First-principles data

H_i defect in amorphous In-Zn oxide, cation ratio In:Zn = 1:1, 162-atom sample no. 5 by HSE06 + transition-state theory with r2SCAN prefactors (remark: a learned potential made the glass; the activation energy is too high, to judge by measurements) -> log10 of the defect diffusion coefficient in cm²/s for charge state +1 at 100 °C -19.0, log10 of the defect diffusion coefficient in cm²/s for charge state +1 at 200 °C -15.1, log10 of the defect diffusion coefficient in cm²/s for charge state +1 at 300 °C -12.6, log10 of the defect diffusion coefficient in cm²/s for charge state +1 at 400 °C -10.8
SiO2 on Si(111) (model 2), O atom (bonded to 2 Si at 1.62 to 1.66 Å with an angle of 126°; 0.1 Å into the Si from the interface) in a stack by DFT-HSE06 (remark: one small model of the interface) -> O IAO charge (ground state) -0.91 e
Ge in Fd-3m, C on Ge's site at the 30° Shockley partial, Burgers vector 1/6⟨112⟩, line along ⟨110⟩, glide plane (111), core structure: glide set, with its core atoms paired along the line, one defect per 16.1 Å of line by DFT-r2SCAN (remark: this method missed its lab check in Si) -> E_b to the dislocation (q = 0, E_b > 0 attractive) 0.57 eV
amorphous InGaZnO4 of low density (5.24 g/cm³), O atom (bonded to 2 Ga and 1 Zn; 3.60 Å from the defect) at interstitial H (charge -1; as H on metal; nearest metals Ga at 1.6 Å, Ga at 2.5 Å, In at 2.7 Å, Ga at 3.2 Å and Ga at 3.8 Å) by DFT-r2SCAN (remark: such values missed their lab check; a learned potential made the glass; usually not the lowest form at this charge) -> ¹⁷O quadrupolar coupling constant C_Q 5.22 MHz, EFG asymmetry parameter η 0.66
an isolated pair of neutral Ar and Ge atoms, lowest electronic state found, spin-unrestricted by scalar-relativistic r2SCAN -> expectation value of the S² operator with the atoms 0.2 Å apart 6.01, expectation value of the S² operator with the atoms 0.25 Å apart 2.00, expectation value of the S² operator with the atoms 0.3 Å apart 2.00, expectation value of the S² operator with the atoms 0.35 Å apart 0.00, expectation value of the S² operator with the atoms 0.4 Å apart 0.00, expectation value of the S² operator with the atoms 0.45 Å apart 2.01
non-crystalline SiO₂ carrying 4.1 OH per nm² of surface, C atom (in a molecule with no bond to the surface; bonded to 3 H and Si; one of 3 alike) of intact adsorbed SiMe3(NEt2), coverage 0.69 per nm² by HSE06 ΔSCF on r2SCAN+rVV10 geometries (remark: its lab check passed, but had no case like this; one small patch, and a learned potential made the glass; the surface is metastable, as it has a lower form; at best metastable, as a reacted form is lower) -> C 1s XPS peak position on a binding-energy scale zeroed at the adsorbate-free surface's vacuum level and calibrated with one measured line 289.59 eV
cubic copper in Fm3̄m, Sn solute atom at the (100) surface, unreconstructed, with the step along [011], on the vicinal (9 -1 1) surface with terraces 11.4 Å wide, one Sn per 7.6 Å of step, with Sn in place of a top-layer Cu atom in the terrace's middle by DFT-PBEsol (remark: converged only to about 0.04 eV) -> work function change relative to the clean surface 0.00 eV
a free-standing (110) film of 7 cation layers cut from monoclinic (P21/c) ZrO2, bare by HSE06 on r2SCAN+rVV10 geometries (remark: not checked against measurements; the k-mesh can miss a band edge) -> E_EA from the bulk CB edge on the high-vacuum-level side of the film 1.61 eV, EA (bulk band edge, lower-vacuum-level surface) 1.55 eV
clean Ru(0001) surface, reaction Hf(NMe2)4 → C8H23HfN4* + H* (by C-H scission; Hf(NMe2)4 = tetrakis(dimethylamido)hafnium) at a full inhibitor layer of trimethoxy(propyl)silane (bound by Si(nPr)(OMe)3 → SiC6H15O3* + ½ H2; 1.9 per nm²), 1.57 nm² cell by r2SCAN+rVV10 -> r‡(C–H) for the reacting atoms 1.68 angstrom, r‡(H–Ru) for the reacting atoms 1.70 angstrom, r‡(C–Ru) for the reacting atoms 2.45 angstrom
Ir adatom on a free-standing 1T-TiS₂ monolayer containing a single top-layer S vacancy, where it lands from above by r2SCAN+rVV10 (remark: this method missed its lab check) -> signed height from the midplane of the layer, positive above 1.57 angstrom
one Cr atom on free-standing pristine monolayer 1H-WSe2 by r2SCAN+rVV10 (remark: not checked against measurements; assumes that the spin changes freely) -> E_b for penetration through the sheet, from the landing site 2.48 eV
orthorhombic calcium monosilicide in Cmcm, Ca self-interstitial (Caᵢ) by r2SCAN + defect scattering theory (remark: not checked against measurements) -> orientationally averaged specific residual resistivity (dilute limit) 44.7 μΩ cm per at.%, Δρ_0,a/c in the dilute limit 41.2 μΩ cm per at.%, Δρ_0,b/c in the dilute limit 67.4 μΩ cm per at.%, Δρ_0,c per at.% in the dilute limit 25.6 μΩ cm per at.%